Computed values

optB88-vdW gives the (100) face of V5Mo intermetallic (C2/m) (11.0 Å film) a density of states within about 0.2 eV of the Fermi level of 1.458 states/eV per atom.
GGA-PBEsol predicts that the (100) face of TiNi8 intermetallic (I4/mmm) (7.4 Å film) has a density of states within about 0.2 eV of the Fermi level of 1.561 states/eV per atom, a spin polarisation near the Fermi level of -59.99 % and a largest spin moment on one atom of 0.653 μB.
GGA-PBEsol gives Mg2TiAu3 intermetallic (P4/mmm) a density of states within about 0.2 eV of the Fermi level of 0.538 states/eV per atom, a spin polarisation near the Fermi level of 20.20 % and a largest spin moment on one atom of 0.584 μB.
LDA predicts that the (10-10) face of ScAgSn intermetallic (P63mc) (11.8 Å film) has a density of states within about 0.2 eV of the Fermi level of 0.574 states/eV per atom.